Simulation summary

compound; symmetry; case; theory; remark; result
O2 adsorbed at the bare (001) face of monoclinic ZrO2; -; 0.93 intact molecules per nm²; r²SCAN+rVV10; "not checked against measurements; the surface is metastable, as it has a lower form"; adsorbate binding energy E_b (more negative = stronger binding) -0.30 eV
otherwise H-passivated diamond(001)-2×1; -; reaction B(CH3)3(g) → B(CH3)2* + CH3* (dissociative adsorption) at the two atoms of one dimer (bare C and bare C), 1.01 nm² supercell; transition-state theory on ωB97M-V//r²SCAN+rVV10 with a CCSD(T) cluster correction; r2SCAN+rVV10 missed its lab check on barriers; "lg(r/s⁻¹) per free surface site, gas → TS, 1 Torr, 700 °C -3.1; lg(r/s⁻¹) per free surface site, gas → TS, 1 Torr, 900 °C -2.6; lg(r/s⁻¹) per free surface site, gas → TS, 1 Torr, 1100 °C -2.3; log10(k/s⁻¹) from the adsorbed state at 700 °C 6.0; log10(k/s⁻¹) from the adsorbed state at 900 °C 6.7; log10(k/s⁻¹) from the adsorbed state at 1100 °C 7.2"
pentatitanium trisilicide; P6_3/mcm, #193; Cl_i diffusion; r²SCAN+rVV10 on rescaled r²SCAN geometries; not checked against measurements; "E_m along [001] (no ZPE) 3.04 eV; ZPE-corrected migration barrier in the [001] direction (ZPE from r2SCAN) 3.03 eV"
rearranged form of amorphous SiO2 with F; -; one impact of a neutral 50 eV Ar atom, incident along the normal, aimed at a point 0.1 Å from the highest Si atom, on a line that passes 0.89 Å from F 0.8 Å above the top and 0.10 Å from Si 0.4 Å below the top, slab at 0 K, depths below the host's highest atom, negative above it; r²SCAN molecular dynamics; "one trajectory, not a mean; a learned potential made the glass"; "distance from the projectile to the nearest atom at 25.6 fs 1.54 angstrom; distance from the projectile to the nearest atom at 38.6 fs 2.16 angstrom; distance from the projectile to the nearest atom at 51.2 fs 2.77 angstrom; distance from the projectile to the nearest atom at 62.7 fs 3.34 angstrom; distance from the projectile to the nearest atom at 74.7 fs 3.88 angstrom"
tetragonal (P4mm) BaTiO3(001) sandwiched between SrO-terminated SrMoO3(001) electrodes under short-circuit conditions; -; 17 cation layers, TiO2-terminated, cubic perovskite SrMoO3 strained to match the film, abrupt interfaces, single domain; PBEsol in Quantum ESPRESSO on r²SCAN+rVV10 geometries; "the same calculation in HSE06 missed its lab check; carriers spilled into the film in r2SCAN+rVV10, so barriers and fields reflect a pinned band edge, not the interface"; "Φ_n (P pointing away from the interface) 0.10 eV; φ_Bn at the interface where P points from the film into the electrode -0.31 eV; φ_Bp at the interface where P points from the electrode into the film 1.72 eV; Φ_p (P pointing toward the interface) 2.13 eV"
cubic Y2O3; Ia-3; F on O's site next to interstitial H, charge 0, C1 symmetry, local vibrational mode: the highest of 3; HSE06 at r²SCAN's lattice; -; harmonic frequency calculated in the 80-atom host supercell with one k-point 1241 cm-1
LaF3(0001) slab; -; ligand transfer F* + GeCl4 → Cl* + GeFCl3, which hands Cl to a top La atom (originally bonded to 9 F), 1.33 nm² supercell; r²SCAN+rVV10; "other bonds change too; the saddle may be that of another motion"; "ZPVE correction to the activation barrier from the adsorbed state 0.00 eV; ZPVE correction to the saddle-point energy relative to isolated reactants 0.02 eV"
3C-gallium monophosphide; -; substitutional Ta on the Ga site, charge 0, spin 1, about Td symmetry, nucleus: P with 4 Ga at 2.35 to 2.36 Å, 5.96 Å from the atom with the most spin, mean of 12 alike; PBEsol on HSE06 geometries; -; ∫(ρ↑ − ρ↓) dV over the atom's Voronoi cell 0.007 electrons
CdSe; P63mc; interstitial Li at the I2 stacking fault on (0001), charge +1; HSE06 on r²SCAN geometries (VASP); "not checked against measurements; uncertain by about 0.01 eV from the potential step across the fault"; minimum segregation energy over sites in the planar fault, for the side of the polar fault on which the defect has the lower energy, negative if bound to the fault -0.178 eV
supported 4-atom Mo cluster on hydroxylated m-HfO2(-111) bearing 2.3 terminal and 2.3 bridging OH groups per square nanometre; -; lowest total energy among the structures sampled, no cluster-surface reaction; HSE06+D3(BJ)//r²SCAN+rVV10; "the same calculation in r2SCAN+rVV10 missed its lab check; rests on an intact structure that is metastable against reacting with the surface"; "per-atom atomisation energy of the adsorbed cluster into gas-phase atoms, leaving the clean slab 3.11 eV; fragmentation energy into adsorbed clusters of 2 and 2 atoms 2.52 eV"
Mg migration along the Ti-terminated Al(111)/TiN(111) coincidence interface; -; 13:12 lattice match, 16.1° rotation, strains of -1.7% and -1.7% in TiN; PBEsol; "the same calculation in r2SCAN missed its lab check; an idealized interface"; "diffusion activation energy along [-101], including any defect formation 1.16 eV; diffusion activation energy along [1-21], including any defect formation 1.16 eV; minimum activation energy over directions, referenced to bulk diffusion -0.17 eV; E_a,gb(min) − E_a,bulk + ΔE_seg -0.33 eV"
NH2/NH-terminated β-Si3N4(0001) (6.0 and 6.0 nm⁻², respectively); -; one impact of a neutral 25 eV Ar atom, θ = 0°, aim point 0.1 Å from the topmost Si atom, impact parameters 0.52 Å to H at 0.9 Å above the top and 0.98 Å to N at the top, T = 0 K, depth positive below the host's topmost atom and negative above; r²SCAN molecular dynamics; one trajectory, not a mean; "projectile kinetic energy at 1.2 fs 25.01 eV; projectile kinetic energy at 7.1 fs 24.95 eV; projectile kinetic energy at 13 fs 24.24 eV; projectile kinetic energy at 19 fs 20.44 eV; projectile kinetic energy at 25.7 fs 14.28 eV; projectile kinetic energy at 34 fs 10.01 eV"